First-principles data

PBEsol run on hydroxylated α-cristobalite SiO2(101) (single silanols, 4.9 OH/nm²), band of the umbrella of CH3 bonded to O (3 modes per cell) at the reacting site after the step Hf-O-H* + Ti(OMe)4 → Hf-O-Ti(OMe)3* + MeOH (earlier: HfCl4 binds at O-H and loses Cl as HCl, then H2O replaces the grafted group's Cl with OH, releasing HCl (three times)), simulation cell of 1.6 nm² (remark: not checked against measurements; the product may have lower forms; rough, from few k-points) finished: in-plane IR intensity per cell (x + y) = 1.9 km/mol